First-principles data

When the aqueous conversion of [LaCl(H2O)7]²⁺ (square antiprismatic, singlet) to [LaCl(H2O)6]²⁺ (capped octahedral, singlet) (balancing H2O in the liquid state) is calculated with LC-ωPBE-D3(BJ)/SMD//B3LYP-D4 with no outer waters (remark: not checked against measurements), the ΔG°(25 °C) is 3.8 kJ mol⁻¹.
We ran scalar-relativistic MP2 on a two-atom system of uncharged F and Ru in free space (pair energy minus the sum of the isolated-atom energies, lowest state found) (remark: not checked against measurements) and found that its potential energy of interaction with the atoms 1.3 Å apart is 6.292 eV, its potential energy of interaction with the atoms 1.4 Å apart is 1.437 eV and its potential energy of interaction with the atoms 1.5 Å apart is -1.369 eV.
We ran r2SCAN-D4/SMD//B3LYP-D4 on OH⁻ attack on SiH(SiH₃)₂-H (a cluster representing silicon) with Si–H cleavage in water (associative pathway, 3 additional explicit waters, etchant concentration 1 mol/L) (remark: this method missed its lab check) and found that its Gibbs energy change ΔG for forming the prereaction complex from the separated reactants at 25 °C is 29.4 kJ mol⁻¹, its relative Gibbs energy of TS1 (Si-O formation, 25 °C, separated reactants taken as zero) is 45.8 kJ mol⁻¹, its G(first intermediate, adduct) − G(separated reactants) at 25 °C is 36.0 kJ mol⁻¹, its G_rel(TS2) at 25 °C (Si–H bond rupture, isolated reactants = 0) is 63.6 kJ mol⁻¹, its Gibbs free energy of the second intermediate (bond cleaved, new group on the central atom) relative to the separated reactants at 25 °C is 50.3 kJ mol⁻¹ and its Gibbs energy ΔG of the post-reactive complex relative to the reactants at infinite separation (25 °C) is -61.5 kJ mol⁻¹.
We ran r2SCAN on r2SCAN+rVV10 geometries on intact adsorbed AlMe2Cl on amorphous SiO₂ surface with Si-CH₃ species at an areal density of 4.1 nm⁻² (surface concentration Γ = 0.69 nm⁻²) (remark: one small patch, and a learned potential made the glass) and found that its change in the vacuum energy level from the adsorbate-free to the adsorbate-covered surface is 0.82 eV.
We ran HSE06 on an O atom (bonded to 1 H at 0.97 Å, 2 Zn at 2.05 to 2.15 Å and 1 In at 2.30 Å; bonded to the added H; 5.2 Å into the amorphous InGaZnO4 from the interface) at interstitial H (charge +1; 6.0 Å into the amorphous InGaZnO4 from the interface) in a stack of all-amorphous SiO₂-on-InGaZnO₄ stack (remark: one small model of the interface) and found that its ground-state IAO charge of O is -0.98 e.
We ran r2SCAN on an O atom (bonded to 3 In; 3.95 Å from the defect) at interstitial H (charge +1; as a hydroxyl; nearest metals In at 2.6 Å, In at 2.7 Å, In at 2.8 Å, Ga at 3.0 Å and In at 3.2 Å) in amorphous indium gallium zinc oxide with an atomic ratio of In:Ga:Zn = 10:1:1 (remark: not checked against measurements; a learned potential made the glass; without the cell's charged background, about 0.2 eV higher per unit of positive charge; with the core hole its sign may differ) and found that its initial-state contribution to the O 1s binding energy shift from the average over O atoms in the defect-free film is -0.57 eV and its initial-state contribution to the O 1s binding energy shift, referenced to the same atom with no defect present is 0.28 eV.
When the Mg_Zn–Ga_Zn center in IGZO (P2/m, #10) (Ga and Zn ordered in rows, charge +1, atom: Mg with 5 O at 1.96 to 2.20 Å, part of the defect) is calculated with r2SCAN ΔSCF (remark: such values missed their lab check, which had only other elements; the frozen core may make Mg's shifts 10 to 20% too large), the Mg 2p core-level binding energy shift relative to substitutional Mg on the Zn site in charge state 0 is 0.36 eV, the initial-state component of the Mg 2p XPS chemical shift, referenced to magnesium substituting for zinc in the 0 charge state is 0.36 eV and the core-hole screening contribution to the Mg 2p binding-energy shift with respect to substitutional Mg_Zn with charge 0 is 0.00 eV.
When an O atom (bonded to 2 Ga and 1 Zn at 1.83 to 2.11 Å) in amorphous In-Ga-Zn oxide (In:Ga:Zn = 1:1:2) (defect-free, quenched sample 6) is calculated with LAK on r2SCAN geometries (remark: such values missed their lab check; a learned potential made the glass), the ¹⁷O NMR quadrupolar coupling parameter C_Q is -3.91 MHz.